crystal & case & method & remark & result \\
\hline
amorphous mixed oxide of indium, gallium and zinc in the atomic proportions 1:3:6 & O vacancy (charge +1; the missing O was bonded to 1 Ga and 3 Zn; nearest metals Zn at 1.8 Å, Zn at 2.1 Å, Zn at 2.3 Å, Ga at 2.7 Å and Zn at 2.9 Å) & r2SCAN & not checked against measurements; a learned potential made the glass; this form is never the stable one in HSE06 & standard deviation of the whole ESR pattern from In, Ga and H hyperfine splittings 4.3 mT; standard deviation of the whole ESR pattern from In, Ga and H hyperfine splittings (without the nucleus that adds most) 2.2 mT; participation ratio of the spin (as a share of a cell of about 150 atoms) 0.049 \\
the reaction Zn(C2H5)(hfac)* → Zn(hfac)* + C2H5* on Ir(111) & hfac: hexafluoroacetylacetonate & optB88-vdW//rev-vdW-DF2 & the same calculation in rev-vdW-DF2 missed its lab check & activation barrier from the adsorbed reactant 0.13 eV; energy of the transition state relative to the gas-phase reactant -2.47 eV \\
free-standing (111) slab of polar orthorhombic (Pca21) ZrO$_{2}$ with 5 cation layers & polar c axis, 1×2 supercell, 3 F⁻ adsorbed on the positive surface and as many O replaced by F on the negative surface per 92 Å² cell & r2SCAN+rVV10 & not checked against measurements & spacing between cation layers 1 and 2 (counted from the polarization's positive face) 2.936 Å; spacing between cation layers 2 and 3 (counted from the polarization's positive face) 2.926 Å; spacing between cation layers 3 and 4 (counted from the polarization's positive face) 2.953 Å; spacing between cation layers 4 and 5 (counted from the polarization's positive face) 2.954 Å \\
reaction [CoF$_{4}$(H$_{2}$O)$_{2}$]⁻ + F⁻ ⇌ [CoF$_{5}$(H$_{2}$O)]²⁻ + H$_{2}$O in aqueous solution & - & PBE0-D3(BJ)/SMD//B3LYP-D4 with 12 explicit outer waters & the same calculation in ωB97M-V/SMD missed its lab check; the method's mean absolute error on like measurements is 2.2 log units; a species may have a lower form & log10 of the binding constant at 25 °C -2.8 \\
Σ17 [001] symmetric tilt boundary with (530) boundary planes in CsCl-type RhAl & - & r2SCAN & - & radius of the largest interstitial hole, to the nearest nucleus 2.18 Å \\
amorphous InGaZnO4 (cooled at 270 K/ps) & In atom (bonded to 6 O at 2.13 to 2.34 Å), defect-free, quenched sample 1 & r2SCAN with semicore states & such values missed their lab check, which had only other elements; a learned potential made the glass; the sign means little, as η is near 1 & quadrupole coupling C_Q of ¹¹⁵In -82 MHz \\
amorphous Al$_{2}$O$_{3}$ with 7.2 OH/nm² & HfCl4 adsorbed on a full inhibitor layer of butylphosphonic acid (bound by BuPO3H2 + OH* → PC4H10O3* + H2O; 5.4 per nm²), less one molecule per cell,, slab cell with a surface area of 1.11 nm² & r2SCAN+rVV10 & not checked against measurements; it binds more strongly between the inhibitors; one patch of a glass that a learned potential made; the reference layer relaxed to a lower form; the slab has a lower form & molecular adsorption energy (negative if bound) -0.86 eV \\
Ti(NH)Br$_{2}$* → TiNBr$_{2}$* + H* on N/Ti-terminated TiN(100) & - & rev-vdW-DF2 & this method missed its lab check & activation barrier from the adsorbed reactant 1.22 eV \\
N–Ru pair (neutral atoms, isolated) & lowest-energy spin-unrestricted solution found & scalar-relativistic r2SCAN & - & net number of unpaired spins (0.15 Å apart) 3; net number of unpaired spins (0.2 Å apart) 1; net number of unpaired spins (0.25 Å apart) 1; net number of unpaired spins (0.3 Å apart) 1; net number of unpaired spins (0.35 Å apart) 1; net number of unpaired spins (0.4 Å apart) 1 \\
NH$_{2}$/Mo(111) & lateral cell area: 1.2 nm² & rev-vdW-DF2 & - & work function (13.3 per nm²) 2.96 eV; mean Bader charge per adsorbate (13.3 per nm²) -0.51 e; work function (17.5 per nm²) 3.29 eV; mean Bader charge per adsorbate (17.5 per nm²) -0.49 e \\
SiO$_{2}$ on the {0001} faces of 4H-SiC & O atom (bonded to 1 H at 0.98 Å and 2 Si at 1.76 Å; 4.2 Å from the defect's centre; 4.3 Å into the amorphous SiO2 from the interface at the Si face (0001) of 4H-SiC) at an O vacancy (charge +2; 3.8 Å into the amorphous SiO2 from the interface at the C face (000-1) of 4H-SiC) in a stack & r2SCAN ΔSCF on HSE06 geometries & atoms' shifts narrowly missed their lab check; one small model of the interface; atoms move off their sites; not converged with the cell's size & core-level O 1s binding-energy shift (relative to the same atom without the defect) 4.31 eV \\
sublimation Rh2(C11H19N2)4(s) → Rh2(C11H19N2)4(g) (C11H19N2 has SMILES CC(C)(C)c1cc(C(C)(C)C)[n-]n1) & molecular crystal, SG C2/c, 2 f.u./primitive cell & r2SCAN-D4//rev-vdW-DF2 & the same calculation in rev-vdW-DF2 missed its lab check on differences between like compounds & static sublimation energy (no vibrations) 156.5 kJ/mol; sublimation enthalpy at 298 K 154.0 kJ/mol; D4 dispersion part of the static sublimation energy 124.6 kJ/mol \\
wurtzite AlN with 41.7% In on the cation sublattice & stress-free, Al$_{28}$In$_{20}$N$_{48}$ SQS supercell, one configuration & LDA & the same calculation in r2SCAN+rVV10 missed its lab check & optical permittivity perpendicular to c 5.59; optical permittivity along c 5.87 \\
amorphous mixed oxide of indium, gallium and zinc in the atomic proportions 1:1:4 & 84 O atoms, quenched structure 3, no defects & r2SCAN & such values missed their lab check; a learned potential made the glass & mean size of the quadrupole coupling C_Q of ¹⁷O (over all) 3.09 MHz; mean size of the quadrupole coupling C_Q of ¹⁷O (over the 21 bonded to 3 metals) 4.63 MHz; mean size of the quadrupole coupling C_Q of ¹⁷O (over the 63 bonded to 4 metals) 2.57 MHz \\
dissociative ionization of gaseous GeOCl$_{2}$ into GeCl$_{2}$ + O⁺ + 2 e⁻ by electron impact & - & ωB97M-V//ωB97X-D3(BJ) & not checked against measurements & thermochemical threshold energy at 0 K 16.93 eV \\
reactant complex of the gas-phase oxidative addition Ru(PhEt) + NH3 → RuH(PhEt)(NH2) & triplet; PhEt: ethylbenzene & ωB97X-D3(BJ) & - & total Hirshfeld charge on the first reactant's atoms -0.18 e; net spin population on the first reactant's atoms 1.93 \\
gas-phase reaction Si(iBu)(NMe2)3 → Si(NMe2)3 + iBu & - & a collision-limit estimate on ωB97M(2)//PBE0-D3(BJ) & not checked against measurements & log10 of an upper bound on the high-pressure rate constant in s⁻¹ (200 °C) -20.1; log10 of an upper bound on the high-pressure rate constant in s⁻¹ (300 °C) -12.8; log10 of an upper bound on the high-pressure rate constant in s⁻¹ (400 °C) -7.7 \\
amorphous Si$_{3}$N$_{4}$ surface with 4.3 F atoms and 4.3 NH groups per nm² & butanethiol adsorbed, slab cell with a surface area of 1.16 nm² & ωB97M-V//r2SCAN+rVV10 & not checked against measurements; one patch of a glass that a learned potential made; the slab has a lower form & molecular adsorption energy (negative if bound) -0.78 eV \\
the gas-phase dissociative ionization e⁻ + TaOBr2 → TaBr2⁺ + O + 2 e⁻ & - & CCSD(T)//ωB97X-D3(BJ) & not checked against measurements & thermochemical threshold energy at 0 K 15.82 eV \\
amorphous HfO$_{2}$ with 6.7 OH/nm² & reaction O-H* + HfCl4 → O-HfCl3* + HCl at a full inhibitor layer of butanethiol (bound by BuSH + OH* → C4H9S* + H2O; 3.3 per nm²), 1.19 nm² surface unit cell, gas-phase pressure of 10 Pa & transition-state theory on ωB97M-V//r2SCAN+rVV10 & not checked against measurements; from a constrained structure, not a true saddle; one patch of a glass that a learned potential made; with estimated vibrations & log10 of the net rate per site in s⁻¹, ignoring competing reactions (150 °C) 3.2; log10 of the net rate per site in s⁻¹, ignoring competing reactions (250 °C) 4.1; log10 of the net rate per site in s⁻¹, ignoring competing reactions (350 °C) 4.1 \\
1,5-cyclooctadiene adsorbed on α-cristobalite SiO2(101) with 4.9 single silanols per nm² & adsorbed without dissociation, 0.61/nm² & r2SCAN+rVV10 & - & net Bader charge on the adsorbate 0.08 e; vacuum level shift on adsorption -0.44 eV \\
SiH$_{2}$OH* → SiH$_{2}$* + OH* on Ru(10-15) & - & harmonic transition-state theory on optB88-vdW//rev-vdW-DF2 & the same calculation in rev-vdW-DF2 missed its lab check on barriers; a bond is so stretched that an adsorbate may be little more than its pieces; the barrier may be far too high, as the path may not begin at the reactant's lowest pose & log10 of the forward rate constant in s⁻¹ (200 °C) 2.4; log10 of the forward rate constant in s⁻¹ (300 °C) 4.2; log10 of the forward rate constant in s⁻¹ (400 °C) 5.4 \\
reaction SiHBr2* → SiBr2* + H* on Si-terminated ZrSi2(021) (axes c < a < b) & - & r2SCAN+rVV10//rev-vdW-DF2 & not checked against measurements & reaction energy (each species adsorbed separately) -0.49 eV \\
gas-phase reaction NbCl3 → NbCl2 + Cl & - & ωB97M(2)//PBE0-D3(BJ) & not checked against measurements & reaction enthalpy at 298 K 414.3 kJ/mol \\